DFT results

1. dissociative electron attachment to gas-phase NbF4 yielding NbF3⁻ + F: r2SCAN-D4//ωB97X-D3(BJ) (remark: not checked against measurements; a ground state's spin is unsure) thermochemical threshold energy at 0 K 4.92 eV
2. the gas-phase dissociative ionization e⁻ + AlMe(nPr) → AlMe⁺ + nPr + 2 e⁻: ωB97M-V//ωB97X-D3(BJ) (remark: not checked against measurements) thermochemical threshold energy at 0 K 9.27 eV
3. the gas-phase dissociative ionization e⁻ + CuHCl → CuCl + H⁺ + 2 e⁻: CCSD(T)//ωB97X-D3(BJ) (remark: not checked against measurements) thermochemical threshold energy at 0 K 14.98 eV
4. gas-phase dissociative electron attachment e⁻ + AlMe(NMe2)2 → AlMe(NMe2) + NMe2⁻: B2GP-PLYP-D3(BJ)//ωB97X-D3(BJ) (remark: not checked against measurements) thermochemical threshold energy at 0 K 3.45 eV
5. gas-phase dissociative electron attachment e⁻ + 1-C4H8 → CH3CHCHCH2 + H⁻, parent molecule: 1-butene: PBE0-D3(BJ)//ωB97X-D3(BJ) (remark: not checked against measurements) thermochemical threshold energy at 0 K 2.76 eV
6. gas-phase dissociative ionization e⁻ + MeOCH2CH2OMe → CH3OCH2CH2O + CH3⁺ + 2 e⁻, parent molecule: 1,2-dimethoxyethane: PBE0-D3(BJ)//ωB97X-D3(BJ) thermochemical threshold energy at 0 K 13.32 eV
7. the gas-phase dissociative ionization e⁻ + MgCl → Mg + Cl⁺ + 2 e⁻: PBE0-D3(BJ)//ωB97X-D3(BJ) (remark: not checked against measurements) thermochemical threshold energy at 0 K 16.27 eV
8. electron-impact ion-pair formation from gas-phase Co(CO)2(NO)(PH3) producing Co(CO)2(NO)⁻ and PH3⁺: ωB97M-V//ωB97X-D3(BJ) (remark: not checked against measurements; spin-contaminated) thermochemical threshold energy at 0 K 9.35 eV